Sc4GeTe3 in Cmmm by r2SCAN+rVV10 → shear modulus 44 GPa, Young's modulus 110 GPa